First-principles data

| formula | system | functional | minimum Ti(molecule)–N(surface) distance [Å] | minimum Br(molecule)–Ti(surface) distance [Å] | relative lengthening of the molecule's most elongated Ti-Br bond upon adsorption [%] | Bader charge of the adsorbate [e] |
|---|---|---|---|---|---|---|
| clean TiN (100) facet | TiBr4 adsorbed, supercell area of 1.16 nm² | r2SCAN+rVV10 | 1.96 | 2.66 | 9 | -0.92 |